First-principles data

Within a fit to the RPA's screening (on r2SCAN's bands), Cs₂NaGaSb₂ (space group Ibam, No. 72) is found to have an inverse range of the screening of 1.08 Å⁻¹.

Li₃Cd₂Cl₇ (space group P1̄, No. 2) was studied in r2SCAN+rVV10, where its energy of formation equals -1.75 eV/atom.

Within r2SCAN, for one domain at 0 K, InHS₂ (space group Pmn2₁, No. 31) is found to have a size of the longitudinal piezoelectric coefficient d along c of 17.0 pC/N.

Within at 0 K, LDA, Zn₂VN₃ (space group Cmc2₁, No. 36) is found to have a largest clamped Pockels coefficient r of 6.42 pm/V, a largest clamped n³r of 175.6 pm/V and a largest clamped n³r over the permittivity along the field of 9.89 pm/V.

Within phonons alone in r2SCAN, at 300 K, ZrBeZn (space group P6₃mc, No. 186) is found to have a mean free path of electrons at 300 K in r2SCAN of 9.6 nm.

Li₄CaSn₄Te₇ (space group P3̄m1, No. 164) was studied in DFT-HSE06, where its calculated band gap equals 1.03 eV.

Nb₂O₃Br₃ (space group C2, No. 5) was studied in r2SCAN+rVV10, where its volume equals 21.2 Å³/atom.

Hf₂Pd₂GaBi (space group P4̄m2, No. 115) was studied in DFT-r2SCAN, where its shear modulus equals 55 GPa and its Young's modulus equals 144 GPa.

Within DFT-HSE06, BiH₃F₆ (space group R3, No. 146) is found to have an electronic permittivity of 2.11, a lowest optical vibration at Γ of 86 cm⁻¹ and a highest vibration at Γ, with the longitudinal shift of 2953 cm⁻¹.

Ba₂ZnTeO₆ (space group Fm3̄m, No. 225) was studied in DFT-r2SCAN, where its mean electron mass equals 0.25 m_e.

Ta₂Ni₃Se₈ (space group Pbam, No. 55) was studied in DFT-r2SCAN, where its calculated band gap equals 0.55 eV.

KAg₃S₂ (space group P3̄m1, No. 164) was studied in r2SCAN+rVV10, where its volume equals 25.6 Å³/atom.

Within r2SCAN+rVV10, AgBI₄ (space group I4̄, No. 82) is found to have a volume of 34.9 Å³/atom.

K3SbS4 (space group R3c) was studied in DFT-HSE06, where its calculated band gap equals 3.36 eV.

Within PET-OMat, quasi-harmonic to first order (on a structure that the potential relaxed and DFT didn't), BaEuS₆ (space group P4̄, No. 81) is found to have a mean linear thermal expansion at 300 K by a learned potential of 30.2 10⁻⁶/K, a mean Grüneisen parameter at 300 K by a learned potential of 2.02, a thermal expansion along a at 300 K by a learned potential of 21.9 10⁻⁶/K, a thermal expansion along b at 300 K by a learned potential of 21.9 10⁻⁶/K and a thermal expansion along c at 300 K by a learned potential of 47.0 10⁻⁶/K.

Within an optimally tuned hybrid (PBE-based, with a spin-orbit correction), GaGeP (space group Pmn2₁, No. 31) is found to have a calculated excess of the least direct gap over the band gap, by the optimally tuned hybrid of 0.15 eV.